Within BEEF-vdW on rescaled rev-vdW-DF2 geometries, substitutional Si at a site 4.6 Å below the Mo(100) surface (remark: the same calculation in rev-vdW-DF2 missed its lab check on pure metals) is found to have a Si-for-Mo substitution energy vs. solid silicon and molybdenum of -0.09 eV.
the NiSi(010) slab with one As atom substituted at the Si site 3.3 Å below its Ni/Si-terminated surface (c > a > b cell setting) was studied in r²SCAN+rVV10 on rescaled rev-vdW-DF2 geometries (remark: the same calculation in rev-vdW-DF2 missed its lab check on pure metals), where its As-on-Si defect formation energy E_f (chemical potentials: gas-phase AsH₃ − 3/2 H₂ for As, elemental solid for Si) equals 0.06 eV and its segregation energy relative to the equivalent site 5.0 Å below the surface (negative if this site is favored) equals 0.00 eV.
Within RPBE on rescaled rev-vdW-DF2 geometries, Ta substituting for one Rh atom 0.7 Å beneath the stepped Rh(211) surface (remark: the same calculation in rev-vdW-DF2 missed its lab check on pure metals) is found to have a Ta-for-Rh substitution energy vs. solid tantalum and rhodium of -1.87 eV and a segregation energy relative to the equivalent site 4.5 Å below the surface (negative if this site is favored) of 0.00 eV.
the Si-terminated C54 TiSi₂(111) slab with Cl substituted at one Si site 0.6 Å below the surface (lattice constants ordered a < b < c, chlorine displaced from the site upon relaxation) was studied in RPBE on rescaled rev-vdW-DF2 geometries (remark: the same calculation in rev-vdW-DF2 missed its lab check on pure metals; the clean surface is partly reconstructed), where its substitution energy of Cl for Si (Cl referenced to gas-phase HCl minus ½ H₂, Si to solid Si) equals -0.24 eV and its segregation energy relative to the equivalent site 4.4 Å below the surface (negative if this site is favored) equals -2.92 eV.
Within RPBE on rescaled rev-vdW-DF2 geometries, Si-terminated MnP-type RhSi(011) with one Si atom replaced by Zn at a depth of 1.4 Å (c > a > b cell setting) (remark: the same calculation in rev-vdW-DF2 missed its lab check on pure metals) is found to have a Zn-for-Si substitution energy vs. solid zinc and silicon of 1.56 eV and a segregation energy relative to the equivalent site 4.2 Å below the surface (negative if this site is favored) of 0.04 eV.
Within RPBE on rescaled rev-vdW-DF2 geometries, the Si_Ta antisite 0.8 Å below the Si-terminated TaSi₂(101̄2) surface (Si shifts off the site during geometry optimization) (remark: the same calculation in rev-vdW-DF2 missed its lab check on pure metals) is found to have a Si-for-Ta substitution energy vs. solid silicon and tantalum of 2.48 eV and a segregation energy relative to the equivalent site 4.2 Å below the surface (negative if this site is favored) of -1.42 eV.
Ge in place of one N atom 4.8 Å below the N-terminated ε-TaN(10-11) surface was studied in BEEF-vdW on rescaled rev-vdW-DF2 geometries (remark: the same calculation in rev-vdW-DF2 missed its lab check on pure metals), where its substitution energy (Ge taken from solid Ge, N returned to gaseous NH3 minus 3/2 H2) equals 6.19 eV.
Within rev-vdW-DF2, one Pd-for-Si substitution 4.4 Å deep in tetragonal MoSi₂(112) with Si termination (remark: this method missed its lab check on pure metals) is found to have a Pd-for-Si substitution energy vs. solid palladium and silicon of 2.17 eV.
Sb_Si in NiSi₂(111) (Si termination, depth 4.6 Å) was studied in rev-vdW-DF2 (remark: this method missed its lab check on pure metals), where its Sb-on-Si defect formation energy E_f (chemical potentials: gas-phase SbH₃ − 3/2 H₂ for Sb, elemental solid for Si) equals 0.29 eV.
Within r²SCAN+rVV10 on rescaled rev-vdW-DF2 geometries, Mg in place of one Ru atom in the top plane of the Ru(10-10) surface (remark: the same calculation in rev-vdW-DF2 missed its lab check on pure metals) is found to have a Mg-for-Ru substitution energy vs. solid magnesium and ruthenium of -1.20 eV and a segregation energy relative to the equivalent site 4.6 Å below the surface (negative if this site is favored) of -1.87 eV.
Within RPBE on rescaled rev-vdW-DF2 geometries, Ge_Al in RuAl(100) (Al termination, depth 2.8 Å) (remark: the same calculation in rev-vdW-DF2 missed its lab check on pure metals) is found to have a Ge-for-Al substitution energy vs. solid germanium and aluminum of 0.72 eV and a segregation energy relative to the equivalent site 5.8 Å below the surface (negative if this site is favored) of 0.16 eV.
As_Al in Al₃Ti(110) (Al termination, depth 1.1 Å) was studied in r²SCAN+rVV10 on rescaled rev-vdW-DF2 geometries (remark: the same calculation in rev-vdW-DF2 missed its lab check on pure metals), where its As-on-Al defect formation energy E_f (chemical potentials: gas-phase AsH₃ − 3/2 H₂ for As, elemental solid for Al) equals -1.12 eV and its segregation energy relative to the equivalent site 4.0 Å below the surface (negative if this site is favored) equals -0.10 eV.
Within r²SCAN+rVV10 on rescaled rev-vdW-DF2 geometries, the CoSi(100) slab with one Hf atom substituted at the Si site 4.4 Å below its Co/Si-terminated surface (remark: the same calculation in rev-vdW-DF2 missed its lab check on pure metals; the slab may have a lower magnetic state; the clean slab may be magnetic) is found to have a Hf-for-Si substitution energy vs. solid hafnium and silicon of 1.25 eV.
one P dopant at a first-layer Ir lattice site of the Ir(111) slab was studied in rev-vdW-DF2 (remark: this method missed its lab check on pure metals), where its P-on-Ir defect formation energy E_f (chemical potentials: gas-phase PH₃ − 3/2 H₂ for P, elemental solid for Ir) equals -0.52 eV and its segregation energy relative to the equivalent site 4.4 Å below the surface (negative if this site is favored) equals -1.56 eV.
Ru in place of one Ir atom 4.4 Å below the Al/Ir-terminated IrAl(110) surface was studied in BEEF-vdW on rescaled rev-vdW-DF2 geometries (remark: the same calculation in rev-vdW-DF2 missed its lab check on pure metals), where its Ru-for-Ir substitution energy vs. solid ruthenium and iridium equals 0.11 eV.
Ag in place of one Si atom 1.9 Å below the Si-terminated NbSi2(10-12) surface was studied in rev-vdW-DF2 (remark: this method missed its lab check on pure metals), where its Ag-for-Si substitution energy vs. solid silver and silicon equals 2.42 eV and its segregation energy relative to the equivalent site 4.1 Å below the surface (negative if this site is favored) equals 0.04 eV.
Within BEEF-vdW on rescaled rev-vdW-DF2 geometries, substitutional Zn at a site 3.7 Å below the Cu(110) surface (remark: the same calculation in rev-vdW-DF2 missed its lab check on pure metals) is found to have a Zn-for-Cu substitution energy vs. solid zinc and copper of -0.20 eV.
Within RPBE on rescaled rev-vdW-DF2 geometries, Mg in place of one Pt atom 4.0 Å below the Si-terminated PtSi(011) surface (axes b < a < c) (remark: the same calculation in rev-vdW-DF2 missed its lab check on pure metals) is found to have a Mg-for-Pt substitution energy vs. solid magnesium and platinum of 1.64 eV.
Within RPBE on rescaled rev-vdW-DF2 geometries, Cu in place of one W atom 4.6 Å below the W(100) surface (remark: the same calculation in rev-vdW-DF2 missed its lab check on pure metals) is found to have a Cu-for-W substitution energy vs. solid copper and tungsten of 1.63 eV.
Within rev-vdW-DF2, one Cu atom filling a single Ta vacancy 1.3 Å beneath the Al-terminated (110) facet of Al₃Ta (Cu shifts off the site during geometry optimization) (remark: this method missed its lab check on pure metals) is found to have a Cu-for-Ta substitution energy vs. solid copper and tantalum of 1.37 eV and a segregation energy relative to the equivalent site 4.0 Å below the surface (negative if this site is favored) of -0.10 eV.
Within rev-vdW-DF2, substitutional P at a top-layer Ni site of the Ni-terminated δ-Ni₂Si(100) surface (c > a > b cell setting) (remark: this method missed its lab check on pure metals; the clean slab may be magnetic; metastable, as the impurity lies lower away from the site) is found to have a P-for-Ni substitutional energy with μ(P) = E(PH₃, gas) − (3/2)E(H₂, gas) and μ(Ni) = E(FM bulk Ni) per atom of -0.44 eV.
Within r²SCAN+rVV10 on rescaled rev-vdW-DF2 geometries, a single Sn-for-Ti substitution 1.3 Å under the Al-terminated (110) face of γ-phase TiAl (indexed on the four-atom unit cell) (remark: the same calculation in rev-vdW-DF2 missed its lab check on pure metals; the slab may have a lower magnetic state) is found to have a substitution energy referenced to solid α-Sn and solid Ti of 0.11 eV and a segregation energy relative to the equivalent site 4.2 Å below the surface (negative if this site is favored) of -0.78 eV.
O in place of one Si atom 2.1 Å below the Sc-terminated ScSi(010) surface (axes c < a < b, O relaxes off the site) was studied in r²SCAN+rVV10 on rescaled rev-vdW-DF2 geometries (remark: the same calculation in rev-vdW-DF2 missed its lab check on pure metals), where its E_sub (O from H₂O(g) − H₂(g), Si to Si(s)) equals -0.15 eV and its segregation energy relative to the equivalent site 5.4 Å below the surface (negative if this site is favored) equals -0.21 eV.